- rhombohedral Al₃LuO₆ in #146, (11-20) in-plane biaxial strain of +0.75%: DFT (PBE) energy relative to the unstrained cell 1.022 meV/atom, mean in-plane stress, positive in tension 2.416 GPa
- hexagonal RhLi in #187, lattice fixed to that of LiPt: DFT (PBE) mean distance to the nearest neighbour 2.642 Å, mean distance from the Rh site to its 12 nearest neighbours 2.701 Å
- monoclinic TaLi₅O₅ in #12, +1.6% strain along [100], no Poisson relaxation: rSCAN (remark: doubtful) hole mass (harmonic mean over directions) 1.839 m_e
- orthorhombic CoNaF₄ in #65, (001) in-plane biaxial strain of -1%: DFT (PBEsol) volume 12.6 Å³/atom